According to SevenNet-0 (machine-learned potential), RuCoNiCu (I-4m2) has a mean atomic volume of 12 Å3/atom.